Ti6SnGePt (P-6, no. 174) was studied in optB86b-vdW (remark: doubtful: it includes the strain energy of another functional's geometry), where its E_mix (ref. Ti6Ge2Pt and Ti6Sn2Pt, both P-62m) equals -5.397 meV atom⁻¹.